Simulation summary

1. TiVO4 [Cmmm], Cr substituting for V, 1 in 4: GGA-PBE near-Fermi-level density of states (DOS, window half-width ≈ 0.4 eV) 0.331 states/eV per atom, spin polarisation of the electronic states near the Fermi level 92.01 %, total magnetic moment per cell 5 Bohr magnetons, largest atomic spin magnetic moment 2.445 Bohr magnetons